Computed values

The nitrogen–iron complex (N$_{\mathrm{i}}$–Fe$_{\mathrm{Ga}}$) in alpha-GaN (Q = +2, S = 2, ~C1) was studied in DFT-HSE06 (remark: may be spin-contaminated), where its sum of Fe atomic spin populations equals 3.81 electrons, its sum of Ga atomic spin populations equals 0.06 electrons and its sum of N atomic spin populations equals 0.14 electrons.